{"compound": "ordered Hf0.5Zr0.5O2", "space_group": "Cmmm", "system": "substitutional tantalum on the zirconium site (TaZr)", "method": "DFT (r2SCAN)", "distance from the Ta atom to its nearest neighbour, O (charge 0) [Å]": 2.03, "displacement of the Ta atom from the lattice site (charge 0) [Å]": 0.00}
{"compound": "baddeleyite-type HfO2", "system": "interstitial tantalum (Ta_{i})", "method": "DFT (r2SCAN)", "distance from the Ta atom to its nearest neighbour, O (charge +5) [Å]": 1.91, "distance from the Ta atom to its nearest neighbour, O (charge +4) [Å]": 1.97, "distance from the Ta atom to its nearest neighbour, O (charge +2) [Å]": 2.09, "distance from the Ta atom to its nearest neighbour, O (charge +1) [Å]": 2.09, "distance from the Ta atom to its nearest neighbour, O (charge 0) [Å]": 2.08, "distance from the Ta atom to its nearest neighbour, O (charge -1) [Å]": 2.10}